Crystal & Space group & Case & Method & Remark & Result \\
\hline
rutile TiO$_{2}$–SnO$_{2}$ with (101) superlattice ordering & - & alternating 1 and 3 cation planes, zero stress & PBEsol & not checked against measurements & energy with respect to 0.25 rutile TiO$_{2}$ + 0.75 rutile SnO$_{2}$ 67.2 meV per formula unit \\
AlN (aluminum nitride) & - & Si$_{\mathrm{Al}}$-Zn$_{\mathrm{Al}}$, charge +1, spin 1/2, about C1 symmetry, nucleus: Al with 4 N at 1.86 to 1.92 Å, 1.9 Å from the atom with the most spin & r²SCAN on HSE06 geometries & - & quadrupole coupling constant C$_{Q}$(²⁷Al) -4.15 MHz; ∫(ρ↑ − ρ↓) dV over the atom's Voronoi cell -0.002 electrons \\
Mo replacing Si near the interface of amorphous SiO$_{2}$ on a single MoS$_{2}$ layer & - & layer: amorphous SiO$_{2}$, distance from interface 2: 3.1 Å, bonded atoms: 4 O & TASK & one site in one model; one charge is only metastable; includes a wider rearrangement of the stack; the defect moves or rebonds away from this site; not converged with the cell's size; the same calculation in HSE06 missed its lab check & E(0/-1) − E$_{v}$, 1L-MoS$_{2}$ 2.61 eV \\
hydroxylated bixbyite In2O3(111), with 3.4 bridging OH per nm² & - & O atom (in HO2; bonded to H and O, and to In of the surface) of the adsorbed product of the step OH* + H2O2 → OOH* + H2O, coverage 0.56 per nm² & r²SCAN ΔSCF on r²SCAN+rVV10 geometries & the product may have lower forms & initial-state term of ΔE$_{B}$(O 1s) relative to the substrate line 3.11 eV \\
La on Ti's site in a stack of amorphous HfO2 between TiN(001) electrodes with 5.2 more O per nm² & - & 1.2 Å from the electrode's outer plane at interface 1, at a site bonded to 5 N + 1 O, 8.6×10¹³ per cm² & HSE06 & one site in one model; includes a wider rearrangement of the stack; only its sign was checked against measurements & electron Schottky barrier shift (positive if the effective work function rises) 0.14 eV \\
Sc at the Σ5 (210)[001] symmetric tilt grain boundary in bcc Mo & - & one solute atom per 0.89 nm² & r2SCAN & this method missed its lab check & energy change on moving the solute from a substitutional site in bulk Mo to the most stable segregation site -0.61 eV \\
α-Al2O3 & R-3c & La on Al's site next to interstitial O, charge 0, atom: O with 1 O at 1.44 Å, 2 Al at 1.83 to 1.97 Å and 1 La at 2.51 Å, bonded to the defect's own O & r2SCAN & - & ground-state partial charge on oxygen from Bader analysis -0.90 e; Δq$_{Bader}$(O) relative to the pristine bulk 0.77 e \\
α-cristobalite SiO2(101) with 4.9 single silanols per nm² & - & band of the rock of CH3 bonded to N (mixed with the bend of OH bonded to Si; antisymmetric N-C stretch of CH3 bonded to N; the 3rd highest in wavenumber of 3 such; one mode per cell) at the reacting site after the step O-H* + Mo(NMe2)4 → O-Mo(NMe2)3* + HNMe2, 1.6 nm² cell & rev-vdW-DF2 & not checked against measurements; the product may have lower forms & infrared intensity per cell for polarization perpendicular to the surface 4.9 km/mol \\
Si vacancy (V_Si) near the SiO$_{2}$/4H-SiC(1$\bar{1}$00) interface & - & 3-C, 1-O bonded site in 4H-SiC, 1.0 Å from interface 1 & r2SCAN & one site in one model; the defect moves or rebonds away from this site; includes a wider rearrangement of the stack; the same calculation in HSE06 missed its lab check & defect effective U parameter centered on charge state +1 0.48 eV; defect effective U parameter centered on charge state 0 0.66 eV \\
vacancy-compensated Sc-doped Pca2₁ Hf$_{0.75}$Zr$_{0.25}$O$_{2}$, Sc on 12.5% of cation sites and vacancies on 3.12% of O sites & - & zero external stress, random alloy modelled by one Hf$_{21}$Zr$_{7}$Sc$_{4}$O$_{62}$ SQS & HSE06 & not checked against measurements & K$_{VRH}$ 203 GPa; isotropic aggregate shear modulus, (G$_{V}$ + G$_{R}$)/2 92 GPa \\
GaN (gallium nitride) & - & Ca$_{\mathrm{Ga}}$-P$_{\mathrm{N}}$, μ$_{tot}$(q = +3) = 0 μB, μ$_{tot}$(q = +2) = 1 μB, q = +2 in a metastable atomic configuration & DD-r²SCAN & it has rearranged away from the named sites; one charge is never the lowest (negative U); the same atoms are lower as another defect; a lower electronic state was found; one vibration describes it poorly; such values missed their lab check & electron–phonon coupling strength (Huang–Rhys factor) in charge state +3, from the geometry of charge state +2 38; effective phonon frequency ħΩ for charge state +3 in the +3/+2 configuration coordinate diagram 42 meV; electron–phonon coupling strength (Huang–Rhys factor) in charge state +2, from the geometry of charge state +3 58; effective phonon frequency ħΩ for charge state +2 in the +3/+2 configuration coordinate diagram 37 meV \\
InP (indium phosphide) & - & Sb$_{\mathrm{In}}$, spin state with total moment 0 μB for defect charge +2 and 1 μB for defect charge +1 & HSE06 & - & mass-weighted displacement ΔQ between charge states +2 and +1 1.87 amu^½ Å; largest atomic displacement between the +2 and +1 charge states 0.11 angstrom \\
AuSn & P63/mmc & NiAs-type structure, in tension along [0001], other stresses relaxed & r2SCAN & - & σ$_{true}$ (tension, ε = 1%) 1.02 GPa; σ$_{true}$ (tension, ε = 2.5%) 2.32 GPa; σ$_{true}$ (tension, ε = 5%) 3.71 GPa; σ$_{true}$ (tension, ε = 6.2%) 3.96 GPa; σ$_{true}$ (tension, ε = 6.6%) 3.97 GPa; σ$_{true}$ (tension, ε = 7.5%) 3.91 GPa \\
H interstitial in amorphous InGaZnO$_{4}$ & - & N = 168 atoms, sample 8, E$_{F}$ − E$_{CBM}$ = 0, with respect to ½H$_{2}$ & HISS & a learned potential made the glass; the activation energy is too high, to judge by measurements; corrected for the glass's own relaxation & formation plus migration energy for long-range diffusion, from the lowest-energy site, charge state +1 0.68 eV \\
β-Si$_{3}$N$_{4}$(0001) (NH$_{2}$: 6.0/nm², NH: 6.0/nm²) & - & reaction N-SiH2(SiH3)* + NH3 → N-SiH2(NH2)* + SiH4 (co-reactant's ligand exchange; following N-H* + Si3H8 → N-SiH2(SiH3)* + SiH4; the grafted Si is bonded to one NH of the surface), periodic cell with a 1.50 nm² cross section & rev-vdW-DF2//r²SCAN+rVV10 & r2SCAN+rVV10 missed its lab check on barriers & activation energy from the adsorbed state 1.13 eV; transition-state energy relative to the separated reactants 0.83 eV; reverse barrier from the adsorbed products 1.50 eV; overall E$_{a}$ (max. rise from any state to a later state, incl. desorption) 1.13 eV \\
amorphous InGaZnO_x (In/Ga/Zn molar ratio 1/1/2) & - & Zn atom (bonded to 4 O; 3.63 Å from the defect) at an O vacancy (charge +2; the missing O was bonded to 2 In, 1 Ga and 1 Zn; nearest metals In at 2.3 Å, Zn at 2.5 Å, Ga at 2.8 Å, In at 2.8 Å and Ga at 3.0 Å) & HSE06 on r²SCAN geometries & such values missed their lab check; a learned potential made the glass & ⁶⁷Zn C_Q -17.2 MHz \\
gaseous Fe(iPr-amd)2⁺ & - & sextet, cation of: bis(N,N'-diisopropylacetamidinato)iron & ωB97X-D3(BJ) & - & distance from the iron centre to a ligand nitrogen atom 1.966 angstrom; smallest ∠(N–Fe–N) 68 deg; largest nitrogen–iron–nitrogen bond angle 134 deg \\
amorphous In-Zn-O with In:Zn = 2:1 & - & O atom (bonded to 3 In and 1 Zn at 2.03 to 2.21 Å), quenched structure 3, no defects & r2SCAN & such values missed their lab check; a learned potential made the glass & ¹⁷O NMR quadrupolar coupling parameter C_Q -2.36 MHz; asymmetry η$_{Q}$ of the quadrupole coupling tensor 0.81 \\
HfO$_{2}$ (hafnium oxide) & Pca2$_{1}$, orthorhombic & Ta$_{\mathrm{Hf}}$-Zr$_{\mathrm{Hf}}$, charge 0, spin 1/2, about C1 symmetry, nucleus: O with 3 Hf at 2.12 to 2.24 Å and 1 Ta at 2.13 Å, 2.13 Å from the atom with the most spin & HSE06 & the electron may be partly the host's own & ¹⁷O A$_{iso}$ 1.05 MHz; anisotropic part b of the ¹⁷O hyperfine interaction (A∥ = a$_{iso}$ + 2b) -4.46 MHz; ¹⁷O quadrupole coupling constant -1.85 MHz; asymmetry of the EFG tensor 0.72; ∫(ρ↑ − ρ↓) dV over the atom's Voronoi cell 0.040 electrons; site-projected net spin of p character (PAW sphere) 0.009 electrons \\
amorphous In-Ga-O with In:Ga = 1:1 & - & In atom (bonded to 6 O; 2.64 Å from the defect) at an O vacancy holding two H (charge +2; as one H on metal and a hydroxyl; the missing O was bonded to 2 In and 1 Ga; nearest metals Ga at 1.8 Å, In at 2.3 Å, In at 2.9 Å, In at 3.7 Å and Ga at 3.7 Å) & r2SCAN & such values missed their lab check, which had only other elements; a learned potential made the glass & C_Q(¹¹⁵In) -212 MHz; asymmetry η$_{Q}$ of the quadrupole coupling tensor 0.66 \\
Mo$_{2}$C (molybdenum carbide) & Pbcn, orthorhombic & interstitial B diffusion, along the [001] axis of most rapid transport, exposed to B$_{2}$H$_{6}$ and H$_{2}$ at 1 bar each, treated as a dilute solid solution with no compound precipitation & RPBE + harmonic transition-state theory on rescaled r²SCAN geometries and vibrations & not checked against measurements; one saddle of the network is mostly a move of host atoms, with an assumed prefactor; beyond the dilute limit, so only a formal value & base-10 logarithm of the permeability in atoms per meter per second at 400 °C 6.9; base-10 logarithm of the permeability in atoms per meter per second at 800 °C 14.7 \\
methanol on the bare IrO$_{2}$(110) surface & - & molecular adsorbate, areal density 0.83 nm⁻² & rev-vdW-DF2 & the thin slab distorts & minimum O-Ir distance between adsorbate O and surface Ir 2.09 angstrom \\
perovskite BaZrO$_{3}$ supercell of 8 formula units with 2 Ba replaced by Na and 1 O removed & - & lowest-energy configuration found, zero stress, Pmm2, pseudocubic axes a ≤ b ≤ c & PBEsol & the same calculation in r2SCAN+rVV10 missed its lab check; the cell is polar, so this may be a frozen ferroelectric's response & soft-mode frequency along the a axis 79 cm⁻¹; soft-mode wavenumber along b 36 cm⁻¹; soft-mode frequency (E ∥ c) 87 cm⁻¹; Δε$_{soft}$/ε$_{ion}$ along a 0.14; b-axis soft-mode contribution normalized to the b-axis ionic dielectric constant 0.28; fractional soft-mode contribution to ε$_{ion}$ along c 0.33 \\
hydroxylated monoclinic ZrO2(-111), with 4.5 bridging OH per nm² & - & O atom (bonded to O and 3 Zr of the surface) of adsorbed atomic O, coverage 0.75 per nm² & r²SCAN on r²SCAN+rVV10 geometries & a bond of the surface opens & Bader effective charge of oxygen in the ground state -0.74 e \\